When tetragonal MnGaGe in I4/mmm is calculated with HSE, the electronic density of states near the Fermi level (within about 0.2 eV) is 0.286 states/eV per atom, the spin polarization near the Fermi level is -24.88 % and the max. atomic spin moment m_s is 3.800 μ_B. In experiments on MnGaGe (Cu2Sb type, P4/nmm), the ordered moment is 1.66 μB (for Mn, M(I) site).

When the (110) tetragonal ordered W₀.₅Mo₀.₅Ge₂ surface in P4/mmm (4.7-Å-thick slab) is calculated with HSEsol, the electronic density of states near the Fermi level (within about 0.2 eV) is 0.501 states/eV per atom.

We ran WC on the (0001) surface of SnNi2Se3 in P-3m1 (15.2 Å film) and found that its electronic density of states near the Fermi level (within about 0.2 eV) is 0.589 states/eV per atom.

When the (110) tetragonal TiPtAu surface in I4mm (9.4-Å-thick slab) is calculated with r²SCAN, the electronic density of states near the Fermi level (within about 0.2 eV) is 0.513 states/eV per atom.

When a (110) film of RuCuZn₂ (thickness t ≈ 8 Å) is calculated with HSE, the electronic density of states near the Fermi level (within about 0.2 eV) is 0.238 states/eV per atom.

When a (100) film of Ru₄Ni₃ (thickness ≈ 8 Å, indexed as {221} in the underlying cubic cell, Fe substituted for the outermost Ru) is calculated with HISS, the electronic density of states near the Fermi level (within about 0.2 eV) is 0.392 states/eV per atom, the spin polarization near the Fermi level is -12.73 % and the max. atomic spin moment m_s is 3.339 μ_B.

When the (110) tetragonal Ru₃CoNiAl₅ surface in P4mm (6.3-Å-thick slab) is calculated with DFT-LDA, the electronic density of states near the Fermi level (within about 0.2 eV) is 0.887 states/eV per atom.

We ran r²SCAN on the (110) surface of YIrGe in Pnma (5.4 Å film) and found that its electronic density of states near the Fermi level (within about 0.2 eV) is 0.473 states/eV per atom.

When the (010) orthorhombic TiRu₆Al₅ surface in Cmmm (6.3-Å-thick slab) is calculated with optPBE-vdW, the electronic density of states near the Fermi level (within about 0.2 eV) is 0.915 states/eV per atom.

When rhombohedral TiCu₂Al₄ in R3m is calculated with SG4, the electronic density of states near the Fermi level (within about 0.2 eV) is 0.500 states/eV per atom.

When the (311) surface of L12 TiIr3 in Pm-3m (4.6 Å film) is calculated with HSE, the electronic density of states near the Fermi level (within about 0.2 eV) is 0.574 states/eV per atom.

We ran BEEF-vdW on tetragonal ZrCo₂Ni₄ in I4/mmm and found that its electronic density of states near the Fermi level (within about 0.2 eV) is 1.076 states/eV per atom, its spin polarization near the Fermi level is -45.89 % and its max. atomic spin moment m_s is 1.488 μ_B.

We ran r2SCAN+rVV10 on the (100) tetragonal CoPt₂ surface in I4/mmm (4.0-Å-thick slab) and found that its electronic density of states near the Fermi level (within about 0.2 eV) is 0.811 states/eV per atom, its spin polarization near the Fermi level is -54.73 % and its max. atomic spin moment m_s is 2.267 μ_B.

When the (110) tetragonal MoRh₃Zn₂ surface in P4/mmm (8.0-Å-thick slab) is calculated with HSEsol, the electronic density of states near the Fermi level (within about 0.2 eV) is 0.416 states/eV per atom.

We ran HSE on the (100) surface of BaNi3P2 in C2/m (6.6 Å film) and found that its electronic density of states near the Fermi level (within about 0.2 eV) is 0.457 states/eV per atom.

When a (100) film of ScPd5Ag2 (about 8 Å thick ({110} on the underlying tetragonal axes), with Au for the outermost Ag) is calculated with HSE12, the electronic density of states near the Fermi level (within about 0.2 eV) is 0.246 states/eV per atom.